rVV10 gives C2 Ga1 Hf4 Zn1 (P-6m2, No. 187) a near-Fermi-level density of states (DOS, window half-width ≈ 0.2 eV) of 0.506 states/eV per atom.

rVV10 gives Ga1 H6 Y1 (R-3m, No. 166) (+2% biaxial strain in the (0001) plane) a near-Fermi-level density of states (DOS, window half-width ≈ 0.2 eV) of 0.079 states/eV per atom, a strain energy Es of 3.189 meV atom⁻¹ and an average in-plane stress (tensile positive) of 3.111 GPa.

DFT (LDA) predicts that L10 VPt (-1% biaxial strain in the (001) plane) has a near-Fermi-level density of states (DOS, window half-width ≈ 0.2 eV) of 0.697 states/eV per atom and an average Fermi velocity of 4.675 10⁵ m/s.

DFT-HSE06 gives Ge1 Se2 (I4/mcm, No. 140) a near-Fermi-level density of states (DOS, window half-width ≈ 0.2 eV) of 0.029 states/eV per atom.

DFT-r2SCAN predicts that Heusler ZrNi2In has a near-Fermi-level density of states (DOS, window half-width ≈ 0.2 eV) of 0.774 states/eV per atom and an average Fermi velocity of 3.528 10⁵ m/s.

r2SCAN+SOC predicts that Hf1 N3 Ta1 V1 (P-6, No. 174) has a near-Fermi-level density of states (DOS, window half-width ≈ 0.2 eV) of 0.318 states/eV per atom.

PBEsol+U gives GdIr3Pt2 (P6/mmm) a near-Fermi-level density of states (DOS, window half-width ≈ 0.2 eV) of 0.802 states/eV per atom, a spin polarisation near the Fermi level of 1.17 % and a largest local magnetic moment (spin contribution) of 6.888 Bohr magnetons.

DFT-r2SCAN predicts that Au1 Mo1 Ta2 (Fm-3m, No. 225) has a near-Fermi-level density of states (DOS, window half-width ≈ 0.2 eV) of 0.643 states/eV per atom and an average Fermi velocity of 4.349 10⁵ m/s.

WC gives L12 TiIr3 (Pm-3m, No. 221) (+2% biaxial strain in the (111) plane, other dimensions held) a near-Fermi-level density of states (DOS, window half-width ≈ 0.2 eV) of 0.739 states/eV per atom and an average Fermi velocity of 4.539 10⁵ m/s.

r2SCAN+SOC predicts that Bi2 Cd2 Cs1 Rb1 (P4mm, No. 99) has a near-Fermi-level density of states (DOS, window half-width ≈ 0.2 eV) of 0.124 states/eV per atom.

DFT (LDA) gives Li1 O6 Rb1 (C2/m, No. 12) a near-Fermi-level density of states (DOS, window half-width ≈ 0.2 eV) of 1.355 states/eV per atom.

DFT (LDA) gives Al1 Ca2 La1 N1 (P4/mmm, No. 123) a near-Fermi-level density of states (DOS, window half-width ≈ 0.2 eV) of 1.005 states/eV per atom.

LAK gives Rh1 Si1 (P2_13, No. 198) (on the lattice of CoSi) a near-Fermi-level density of states (DOS, window half-width ≈ 0.2 eV) of 0.084 states/eV per atom.

DFT-HSE06 predicts that B2 W3 (P4/mbm, No. 127) has a near-Fermi-level density of states (DOS, window half-width ≈ 0.2 eV) of 0.336 states/eV per atom, a Voigt–Reuss–Hill shear modulus of 203.5 GPa, a modulus of elasticity (Hill average) of 513.7 GPa, an elastic stiffness coefficient c11 of 639.0 GPa, an elastic stiffness coefficient c12 of 198.3 GPa and an elastic stiffness coefficient c13 of 246.9 GPa.

HSEsol predicts that InB4P5 (R3m) has a near-Fermi-level density of states (DOS, window half-width ≈ 0.2 eV) of 0.090 states/eV per atom.

DFT-PBEsol gives VNbSiGe (Pmm2) a near-Fermi-level density of states (DOS, window half-width ≈ 0.2 eV) of 0.548 states/eV per atom, an average Fermi velocity of 4.269 10⁵ m/s, a Voigt–Reuss–Hill shear modulus of 57.73 GPa, a modulus of elasticity (Hill average) of 155.8 GPa, a free-carrier plasma energy averaged over all directions of 4.689 eV and a bulk resistivity × MFP, directional mean of 11.80 10⁻¹⁶ Ω m².

r2SCAN-L gives Cu1 Mg1 Pt1 Sc1 (F-43m, No. 216) a near-Fermi-level density of states (DOS, window half-width ≈ 0.2 eV) of 0.588 states/eV per atom and an average Fermi velocity of 5.966 10⁵ m/s.

BLYP predicts that W2Co (Cmmm) has a near-Fermi-level density of states (DOS, window half-width ≈ 0.2 eV) of 0.924 states/eV per atom.

MS-B86bl predicts that RuCuZn (P4/nmm) (on the lattice of RuCuAl) has a near-Fermi-level density of states (DOS, window half-width ≈ 0.2 eV) of 0.283 states/eV per atom.

DFT (LDA) gives P1 Pt3 Sr1 (P4mm, No. 99) a near-Fermi-level density of states (DOS, window half-width ≈ 0.2 eV) of 0.550 states/eV per atom.

MS2 gives La1 Mg2 Zn3 (P6/mmm, No. 191) a near-Fermi-level density of states (DOS, window half-width ≈ 0.2 eV) of 0.441 states/eV per atom.

DFT-PBEsol gives Fe1 O6 Sn2 Zn1 (R3, No. 146) a near-Fermi-level density of states (DOS, window half-width ≈ 0.2 eV) of 0.498 states/eV per atom, a spin polarisation near the Fermi level of -95.43 %, a Voigt–Reuss–Hill shear modulus of 47.09 GPa, a modulus of elasticity (Hill average) of 128.9 GPa, an elastic stiffness coefficient c11 of 280.3 GPa and an elastic stiffness coefficient c12 of 156.3 GPa.

rev-vdW-DF2 gives Cu1 La2 Si1 (Pmm2, No. 25) a near-Fermi-level density of states (DOS, window half-width ≈ 0.2 eV) of 0.784 states/eV per atom and an average Fermi velocity of 2.647 10⁵ m/s.

HSE12 predicts that Al2 C2 Ti3 V1 (P3m1, No. 156) (remark: doubtful: the average over energy may be far from the value at the Fermi level itself, and can even change the other way) has a near-Fermi-level density of states (DOS, window half-width ≈ 0.2 eV) of 0.202 states/eV per atom.

BLYP predicts that Ir1 Ru2 Si3 (P4/mmm, No. 123) has a near-Fermi-level density of states (DOS, window half-width ≈ 0.2 eV) of 0.516 states/eV per atom.

DFT-HSE06 predicts that Au2 Mo1 Nb2 (I4/mmm, No. 139) has a near-Fermi-level density of states (DOS, window half-width ≈ 0.2 eV) of 0.422 states/eV per atom.

WC predicts that Cu4 Nb1 Pt1 (F-43m, No. 216) has a near-Fermi-level density of states (DOS, window half-width ≈ 0.2 eV) of 0.598 states/eV per atom.

DFT-PBEsol gives Ag1 Rh2 Y3 (P4/mmm, No. 123) (-1.5% biaxial strain in the (001) plane) (remark: doubtful) a near-Fermi-level density of states (DOS, window half-width ≈ 0.2 eV) of 0.740 states/eV per atom and a strain energy Es of 4.385 meV atom⁻¹.

DFT (LDA) predicts that As3 B2 Ga1 (P3m1, No. 156) (on the lattice of GaB2P3) has a near-Fermi-level density of states (DOS, window half-width ≈ 0.2 eV) of 0.101 states/eV per atom.

DFT-PBEsol predicts that Cu8Al (I4/mmm) has a near-Fermi-level density of states (DOS, window half-width ≈ 0.2 eV) of 0.311 states/eV per atom, a Voigt–Reuss–Hill shear modulus of 58.48 GPa, a modulus of elasticity (Hill average) of 156.5 GPa, an elastic stiffness coefficient c11 of 267.5 GPa, an elastic stiffness coefficient c12 of 73.41 GPa and an elastic stiffness coefficient c13 of 141.8 GPa.

r2SCAN+rVV10+SOC predicts that V3B4 (Immm) has a near-Fermi-level density of states (DOS, window half-width ≈ 0.2 eV) of 0.380 states/eV per atom.

DFT-PBEsol gives W2Cu3Zn (P4/mmm) (on the lattice of W2Ir3Zn) a near-Fermi-level density of states (DOS, window half-width ≈ 0.2 eV) of 0.435 states/eV per atom, a free-carrier plasma energy averaged over all directions of 5.517 eV, an in-plane Drude plasma frequency of 6.296 eV, a ħω_p,c of 3.466 eV, a bulk resistivity × MFP, directional mean of 10.64 10⁻¹⁶ Ω m² and a resistivity–mean free path product in the basal plane of 8.392 10⁻¹⁶ Ω m².